Simulation summary

formula	symmetry	case	functional	remark	result
B2PN	P-4m2, #115	-	PBE	-	hole mass (harmonic mean over directions) 0.279 m_e
SnSi4C5	R3m, #160	+1.5% shear, axes [1-100] and [0001]	PBE	-	hole mass (harmonic mean over directions) 0.611 m_e; energy relative to the unstrained cell 1.014 meV/atom; shear stress 1.864 GPa
Ge5Si7	Cm, #8	-0.5% isotropic strain within the (001) plane	PBEsol	-	hole mass (harmonic mean over directions) 0.164 m_e
YLuO3 (yttrium lutetium oxide)	Pm-3m, #221	-	TPSS	-	hole mass (harmonic mean over directions) 0.731 m_e
AlSe	-	sheet, +0.75% uniaxial strain along a shortest lattice vector	GLLB-SC	-	hole mass (harmonic mean over directions) 0.788 m_e
Ge2Sn3SiN8	Pm, #6	+0.75% isotropic strain within the (100) plane	r2SCAN	doubtful	hole mass (harmonic mean over directions) 2.086 m_e
MgZnO2 (magnesium zinc oxide)	Cm, #8	-1% isotropic strain within the (010) plane	PBEsol	doubtful	hole mass (harmonic mean over directions) 0.896 m_e
WMoSe4 (tungsten molybdenum selenide)	P-6m2, #187	-0.8% isotropic strain within the (0001) plane	vdW-DF	-	hole mass (harmonic mean over directions) 0.925 m_e
Mn2PBr	R-3m, #166	-	PBE	-	hole mass (harmonic mean over directions) 0.649 m_e; largest spin moment on one atom 3.764 μB
InGa3Al4N8 (indium gallium aluminum nitride)	Cm, #8	uniaxially strained by +1.5% along [001]	PBEsol	-	hole mass (harmonic mean over directions) 0.743 m_e; energy relative to the unstrained cell 2.129 meV/atom; uniaxial stress, positive in tension 4.119 GPa
GaTe (gallium telluride)	-	sheet, with the lattice vectors of GaSe	PBEsol	-	hole mass (harmonic mean over directions) 0.168 m_e
TaNb2VO10 (tantalum niobium vanadium oxide)	P-4, #81	-3.6% isotropic strain within the (001) plane	PBEsol	doubtful	hole mass (harmonic mean over directions) 1.773 m_e
Al4PAsSb2	R3m, #160	-	PBEsol	-	hole mass (harmonic mean over directions) 0.236 m_e
Cd6Te5Se	P31m	+2.4% biaxial strain in the (0001) plane	PBE	-	hole mass (harmonic mean over directions) 0.139 m_e; energy relative to the unstrained cell 7.380 meV/atom; mean in-plane stress, positive in tension 1.495 GPa
RbLiGe2Cl6	P4/mmm, #123	at 3 GPa	PBE	-	hole mass (harmonic mean over directions) 0.034 m_e
WMoS3Se	R3m, #160	-3% isotropic strain within the (0001) plane	GFN1-xTB (tight binding)	-	hole mass (harmonic mean over directions) 1.334 m_e
Ge5SiN8	F-43m, #216	-1% isotropic strain within the (001) plane	PBEsol	-	hole mass (harmonic mean over directions) 0.697 m_e
SbTaO4	Cmmm, #65	-	PBE	-	hole mass (harmonic mean over directions) 1.255 m_e; shear modulus (Hill average) 57.86 GPa; Young's modulus (Hill average) 153.6 GPa
NaH2AlCO5	Imma, #74	uniaxially strained by -2% along [001]	PBEsol	doubtful	hole mass (harmonic mean over directions) 3.663 m_e
WMoTe4	P-6m2	-	PBE	doubtful	hole mass (harmonic mean over directions) 0.530 m_e
Ba2LaAg5O6 (barium lanthanum silver oxide)	C2/m, #12	-	PBEsol	doubtful	hole mass (harmonic mean over directions) 1.057 m_e
antifluorite Be2C	-	uniaxially strained by -1.5% along [111]	WC	-	hole mass (harmonic mean over directions) 0.312 m_e
KNbWO6 (potassium niobium tungsten oxide)	Imma, #74	-	PBEsol	doubtful	hole mass (harmonic mean over directions) 1.530 m_e
W3MoO12 (tungsten molybdenum oxide)	P4/mmm, #123	-	PBEsol	doubtful: the gap is so narrow that the bands may be inverted	hole mass (harmonic mean over directions) 1.742 m_e
MgZnSiO4	C2/m, #12	uniaxially strained by -1% along [010]	r2SCAN	doubtful	hole mass (harmonic mean over directions) 3.236 m_e
Si2O3H2	R-3, #148	-	r2SCAN+D3(BJ)	-	hole mass (harmonic mean over directions) 5.647 m_e
Sn2ZrTiO6 (tin zirconium titanium oxide)	Pmm2, #25	uniaxially strained by +3% along [001]	PBE	doubtful	hole mass (harmonic mean over directions) 0.577 m_e
brannerite CdV2O6	-	+3% (010) biaxial strain, out-of-plane dimension fixed	revPBE	-	hole mass (harmonic mean over directions) 1.353 m_e
Cd5ZnSSe5	Cm	-1.2% uniaxial strain along [010]	LAK	-	hole mass (harmonic mean over directions) 0.327 m_e
GaPO4	I-4, #82	uniaxially strained by +1.2% along [110]	LDA	doubtful	hole mass (harmonic mean over directions) 3.759 m_e
Ga3AlN4	Amm2	+1% uniaxial strain along [010]	PBE	-	hole mass (harmonic mean over directions) 0.463 m_e
SnO (tin oxide)	-	sheet, +2% in-plane uniaxial strain perpendicular to the shortest lattice vector	rSCAN	doubtful: it relaxed to a cell whose proportions differ from the given one's by over 8%	hole mass (harmonic mean over directions) 1.084 m_e; energy relative to the unstrained cell -0.088 meV/atom; uniaxial stress, positive in tension 0.026 N/m